Formula & Space group & Functional & Remark & Result \\
\hline
Mg2PbS3 & P-3m1 & WC & - & CBM effective mass 0.38 mₑ \\
Si5C3Ge2 & I-4m2 & AM05 & doubtful: it includes the strain energy of another functional's geometry & formation enthalpy 0.2 eV per atom \\